{"formula": "the reaction CH2CHCH* → CHCHCH* + H* on Ni-terminated δ-Ni2Si(100) (axes b < a < c) precovered with 15.3 Si per nm²", "case": "1.05 nm² cell", "xc": "r2SCAN+rVV10//rev-vdW-DF2", "remark": "the same calculation in rev-vdW-DF2 missed its lab check on clean surfaces' barriers", "reverse activation barrier from the separately adsorbed products [eV]": 1.37, "energy of the transition state less that on the clean surface, both relative to the gas [eV]": 0.69}
{"formula": "BN", "sg": "F-43m", "case": "point defect Ti_B, in its lowest form at each charge", "xc": "hybrid DFT (HSE06)", "remark": "not checked against measurements", "isotropic principal value of the elastic dipole (positive if it expands the crystal) (charge +1, Fermi level at the valence band top) [eV]": 28.4}
{"formula": "Mg_5 cluster on monolayer MoSe2", "case": "lowest form found, unreacted with the surface", "xc": "r2SCAN+rVV10", "remark": "this method missed its lab check", "binding energy per atom against isolated adatoms (positive if bound) [eV]": 0.46, "energy per atom relative to the bulk metal [eV]": 0.93, "binding energy per atom against free atoms (positive if bound) [eV]": 0.88, "energy to split into adsorbed clusters of 3 and 2 atoms [eV]": 0.82}
{"formula": "gas-phase ligand exchange Ir(Me-amd)(CO)2 + Zn(C2H5)2 → Ir(C2H5)(CO)2 + Zn(Me-amd)(C2H5)", "case": "Me-amd: N,N'-dimethylacetamidinate", "xc": "PBE0-D3(BJ)//ωB97X-D3(BJ)", "remark": "not checked against measurements; DFT didn't confirm the whole path; the saddle lies below the separated products; part of the path wasn't followed, so the barrier may be higher", "transition-state enthalpy at 298 K (relative to the separated reactants, singlet path) [kJ/mol]": 1.4}